Simulation summary

cubic C (space group Fd-3m), W_C, q = -1, 1 unpaired spin, without phonon-carrier scattering by PBEsol (partly with r2SCAN force constants) + T-matrix and Boltzmann transport (remark: the same calculation in r2SCAN missed its lab check on dopants that give free carriers; leaves out scattering by the defect's spin or reorientation; rough, as it's largely extrapolated to long waves; rough, as its electronic state depends on the k-points; rough, as its distortion may be an artifact of one k-point; the force constants are rough; sensitive to a small gap between the defect's levels) → lattice thermal conductivity at 300 K (1e21 defects/cm³) 66.7 W/(m K)
4H-SiC (space group P63mc), Cd on C's site, 4H polytype, hexagonal (h) C site, neutral, 2 unpaired electrons, averaged over directions by PBEsol (partly with r2SCAN force constants) + T-matrix and Boltzmann transport (remark: the same calculation in r2SCAN missed its lab check; leaves out scattering by the defect's spin or reorientation; from a small supercell, whose images affect the defect strongly) → lattice thermal conductivity at 300 K (1e17 defects/cm³) 421 W/(m K), lattice thermal conductivity at 300 K (1e18 defects/cm³) 396 W/(m K), lattice thermal conductivity at 300 K (1e19 defects/cm³) 287 W/(m K), lattice thermal conductivity at 300 K (1e20 defects/cm³) 113 W/(m K)
wurtzite InN, C_In, 1E20 defects/cm3 of charge +1, C relaxes away from the ideal site, no phonon scattering by carriers, direction-averaged by PBEsol (partly with r2SCAN force constants) + T-matrix and Boltzmann transport (remark: the same calculation in r2SCAN missed its lab check on dopants that give free carriers; the defect's scattering is probably a little low; from a small supercell, whose images affect the defect strongly; the host's gap nearly or wholly closes in this functional) → lattice thermal conductivity at 300 K (free paths limited by boundaries to 20 nm) 7.26 W/(m K), lattice thermal conductivity at 300 K (free paths limited by boundaries to 100 nm) 11.9 W/(m K), lattice thermal conductivity at 300 K (free paths limited by boundaries to 1000 nm) 16.6 W/(m K)
monoclinic Ga2O3, Rh_Ga, 1 × 10²⁰ charge-neutral defects per cm³ on octahedral gallium sites, mean over crystal directions by PBEsol (partly with r2SCAN force constants) + T-matrix and Boltzmann transport (remark: the same calculation in r2SCAN missed its lab check) → lattice thermal conductivity at 300 K (free paths limited by boundaries to 20 nm) 5.61 W/(m K), lattice thermal conductivity at 300 K (free paths limited by boundaries to 100 nm) 9.10 W/(m K), lattice thermal conductivity at 300 K (free paths limited by boundaries to 1000 nm) 13.7 W/(m K)